| compound | symmetry | system | theory | specific surface energy [J m⁻²] |
|---|---|---|---|---|
| AlC3Ho3 | Pmma, No. 51 | (210) slab | r2SCAN+D4 | 1.25 |
| SiV3 | P42/n, No. 86 | (120) slab | r²SCAN | 2.37 |
| Ga5PdTh | P4/mmm, No. 123 | (102) slab | r²SCAN | 1.07 |
| Nb7Rh6 | R-3m, No. 166 | (01-12) slab | r²SCAN | 2.44 |
| AlSi3W2 | P4mm, No. 99 | (001) slab | r²SCAN | 2.24 |
| Al4Cu15Ge | P4/mmm, No. 123 | (001) slab | r²SCAN | 1.39 |
| Dy2Fe14Al3 | R-3m | (10-11) surface | r²SCAN | 1.82 |
| KO6SrTa2 | P4/mmm, No. 123 | (110) slab | GGA-PBEsol | 1.15 |